First-principles data

Crystal; Functional; Remark; log10(Keq) at T = 25 °C
[SbF4(OH)2]⁻ + HF = [SbF5(OH)]⁻ + H2O (aqueous); PBE0-D3(BJ)/SMD//B3LYP-D4 with no outer waters; not checked against measurements, and ωB97M-V/SMD's mean absolute error on binding constants is 8.1 log units; 4.5